Compound & Case & Method & Result \\
\hline
reactant complex of the gas-phase ligand exchange Ti(CH3CH(CH3)O)4 + SiH2Cl2 → Ti(CH3CH(CH3)O)3Cl + SiH2ClOCH(CH3)2 & total electron spin 0 & ωB97X-D3(BJ) & interatomic distance R(Ti-O) for the bond cleaved during the reaction 1.83 Å; Mayer bond order (MBO) of the Ti–O bond cleaved during the reaction 0.81; interatomic distance R(Si-Cl) for the bond cleaved during the reaction 2.05 Å; Mayer bond order (MBO) of the Si–Cl bond cleaved during the reaction 1.11; Ti-Cl bond distance (bond that forms during the reaction) 4.41 Å; titanium-chlorine bond order from Mayer analysis for the bond that the reaction forms 0.00 \\
third transition state in the aqueous cleavage of the Ti-O bond of Ti(OH)3-OSi(OH)3 (a cluster model of a silicate of Ti) by HF2⁻ & 3 further explicit waters, etchant at 1 mol/L, a path on which the metal first binds the new group; at this point: H transfer & B3LYP-D4/C-PCM & distance between the central Ti and the leaving O 2.088 Å; imaginary frequency magnitude 641 cm-1 \\
gas-phase protolysis TiCpCl3 + CH3OH → Ti(CH3O)Cl3 + CpH & - & ωB97X-D3(BJ) & length of the new titanium–oxygen bond in the first reaction product 1.71 Å; Mayer bond order (MBO) of the newly formed Ti–O bond in the first product 1.16; Hirshfeld charge q(Ti) in the first product 0.48 e; r_H–C (new bond in product 2) 1.11 Å; H–C Mayer bond order in the second product (new bond) 0.92 \\
second reaction intermediate of Ti-O bond breaking in the wet etching of TiO2 by aqueous HF2⁻ (cluster model Ti(OH)3-OTi(OH)3) & 2 further explicit waters, etchant at 1 mol/L, a path on which the metal first binds the new group; at this point: with the bond whole and a new group other than water on the metal & B3LYP-D4/C-PCM & distance between the central Ti and the leaving O 1.967 Å \\
first transition state in the aqueous cleavage of the Ti-O bond of TiF3-OSi(OH)3 (a cluster model of a silicate of Ti) by H2O2 (keeping its O-O bond) & 3 further explicit waters, etchant at 1 mol/L, a path on which the metal first binds the new group; at this point: Ti-O forms & B3LYP-D4/C-PCM & distance between the central Ti and the leaving O 1.789 Å; imaginary frequency magnitude 60 cm-1; Ti···O distance for the bond being formed 3.189 Å; angle between the incoming and leaving groups at the reaction center 71 deg \\
the product complex of the gas-phase ligand exchange Ir(acac)(cod) + TiCl4 → Ir(cod)Cl + Ti(acac)Cl3 & singlet; acac: acetylacetonate, cod: 1,5-cyclooctadiene & ωB97X-D3(BJ) & Ti-O bond distance (bond that forms during the reaction) 1.89 Å; titanium-oxygen bond order from Mayer analysis for the bond that the reaction forms 1.27 \\